amorphous InGaZnO4 (cooled at 270 K/ps), O atom (bonded to 2 In, 1 Ga and 1 Zn at 2.02 to 2.15 Å), defect-free, quenched sample 3
functional: r2SCAN
remark: such values missed their lab check; a learned potential made the glass
¹⁷O quadrupole coupling C_Q (eQV_zz/h): -2.95 MHz
η (EFG): 0.72